Task: estimate the DFT (LDA) result for orthorhombic W2NbCN2 in Amm2, orthorhombic (remark: doubtful: it includes the strain energy of another functional's geometry).
Answer: formation energy -0.69 eV per atom